gas-phase abstraction from Ti(CH3)Cl3 by atomic hydrogen to form Ti(CH3)Cl2 and HCl was studied in ωB97X-D3(BJ), where its length of the first reactant's titanium–chlorine bond undergoing reaction equals 2.17 Å, its Mayer bond order in reactant 1 of the Ti–Cl bond involved in the reaction equals 1.15 and its Hirshfeld atomic charge on titanium in reactant 1 equals 0.45 e.
gaseous TiCl(OEt) (name: chloro(ethoxo)titanium) was studied in ωB97X-D3(BJ), where its Ti-Cl internuclear distance equals 2.273 Å, its Ti-O internuclear distance equals 1.801 Å and its θ_Cl-Ti-O equals 177 degrees.
the gas-phase ligand-exchange reaction TiCl4 + SiH2I2 → TiCl3I + SiH2ClI was studied in ωB97X-D3(BJ), where its length of the first reactant's titanium–chlorine bond undergoing reaction equals 2.16 Å, its Mayer bond order in reactant 1 of the Ti–Cl bond involved in the reaction equals 1.20, its Hirshfeld atomic charge on titanium in reactant 1 equals 0.42 e, its internuclear distance of the reacting Si–I bond in the second reactant equals 2.41 Å, its Mayer bond order of the reacting Si-I bond in the second reactant equals 1.18 and its silicon partial charge in reactant 2 (Hirshfeld scheme) equals 0.24 e.
an intermediate of the gas-phase ligand exchange TiCl4 + Al(N(CH3)2)3 → Ti(N(CH3)2)Cl3 + Al(N(CH3)2)2Cl (singlet, with both the old and the new bonds) was studied in ωB97X-D3(BJ), where its Ti-Cl bond length (bond that breaks during the reaction) equals 2.55 Å, its Mayer bond order (MBO) of the Ti–Cl bond cleaved during the reaction equals 0.57, its Al-N bond length (bond that breaks during the reaction) equals 1.99 Å, its Mayer bond order (MBO) of the Al–N bond cleaved during the reaction equals 0.53, its Ti–N separation for the bond created by the reaction equals 2.01 Å and its Mayer bond order of the Ti–N bond formed in the reaction equals 0.79.
Within ωB97X-D3(BJ), the transition state of the gas-phase ligand exchange TiCpCl3 + AlH3 → TiHCpCl2 + AlH2Cl (singlet path, step 2 of 2) is found to have a Ti-Cl bond length (bond that breaks during the reaction) of 3.51 Å, a Mayer bond order (MBO) of the Ti–Cl bond cleaved during the reaction of 0.08, an Al-H bond length (bond that breaks during the reaction) of 1.76 Å, a Mayer bond order (MBO) of the Al–H bond cleaved during the reaction of 0.32, a Ti–H separation for the bond created by the reaction of 1.72 Å and a Mayer bond order of the Ti–H bond formed in the reaction of 0.64.